DFT results

Ca2 In1 Se5 Y1 (Cmc2_1) by MACE-MPA-0 (machine-learned potential) → B_0 36 GPa
Ge1 N2 Zn1 (R3m) by LDA → B_0 178 GPa
La1 Na1 Te2 (R-3m) by MACE-MPA-0+D3(BJ) (machine-learned potential) → B_0 28 GPa
ordered Ga0.5Al0.5P (P-4m2) by PBE → B_0 80 GPa
ZrWB4 (P-6m2) by PET-OMat-S (machine-learned potential) → B_0 253 GPa
ZrAl2 (Fd-3m) by PBEsol → B_0 120 GPa
ordered Sc0.25Al0.25Ga0.5N (R3m) by MACE-MPA-0 (machine-learned potential) → B_0 218 GPa
ordered Ga0.5Al0.5As0.25Sb0.75 (Pm) by MACE-MPA-0 (machine-learned potential) → B_0 53 GPa
Hg1 Y1 (Pm-3m) by PBE → B_0 65 GPa
Al1 Li1 Te2 (R-3m) by SevenNet-l3i5 (machine-learned potential) → B_0 36 GPa
Ag5 Ca1 (P6/mmm) by MACE-MPA-0 (machine-learned potential) → B_0 59 GPa
Ge2 Si1 (P3m1) by LDA → B_0 82 GPa
Co2 Ni1 Pt1 (P4/mmm) by EAM (force field) → B_0 198 GPa
bcc V by RPBE → B_0 171 GPa; vs experimental value: bulk modulus 158 GPa
Si7C (P-43m) by PET-MAD-S 1.6 (machine-learned potential) → B_0 106 GPa
C6 Si5 Ta1 (P3m1) by GFN1-xTB (tight binding) → B_0 188 GPa
rock salt HfN (Fm-3m) by optB88-vdW → B_0 277 GPa; vs experimental value: bulk modulus 306 GPa (rock salt)
rock salt GaP (Fm-3m) by RPBE → B_0 86 GPa; vs experimental value: GaP (zincblende, F-43m): bulk modulus 88.7 GPa
Bi1 S3 Sb1 (P2_1/m) by PBE+D3(BJ) → B_0 33 GPa
ordered Ga0.5Al0.5N (P3m1) by PBEsol → B_0 196 GPa
Si4 Ta1 V1 (C222) by PET-OMat-S (machine-learned potential) → B_0 178 GPa
B2 ScAg by r2SCAN → B_0 89 GPa
B2 PdIn by PBE → B_0 112 GPa
Ca5Cl2Br8 (P4/n), on the lattice of Sr5Cl2Br8 by PET-OMAD-S (machine-learned potential) → B_0 17 GPa
Ag4In (P-6m2) by SevenNet-l3i5 (machine-learned potential) → B_0 73 GPa
chalcopyrite CdSnP2, lattice parameters set to CdSnAs2 values by PBEsol → B_0 37 GPa
Si-III by spline MEAM (force field) → B_0 165 GPa; vs experimental value: bulk modulus 117 GPa (Si-III (bc8), pressure derivative fixed at 5, compression)
Hf1 Mo2 Ta1 Zr2 (Imm2) by SevenNet-l3i5 (machine-learned potential) → B_0 167 GPa
anatase HfO2 (I4_1/amd) by MACE-MPA-0 (machine-learned potential) → B_0 165 GPa; vs experimental value: HfO2 (PbCl2 type, Pnma): bulk modulus 340 GPa
ordered Sn0.5Si0.5O2 (Cmmm) by rigid-ion Morse (force field) → B_0 259 GPa
Co7 Nb3 W3 (R3m) by PET-OMat-S (machine-learned potential) → B_0 225 GPa
ordered CuGaS1.5Se0.5 (Pc) by PET-OMat-S+D3(BJ) (machine-learned potential) → B_0 81 GPa